Simulation summary

DFT-PBEsol gives digallium pentatelluride in I4/m, No. 87 (remark: doubtful: two programs disagree under PBEsol) a κph(300 K) perpendicular to the c axis of 2.135 W/mK.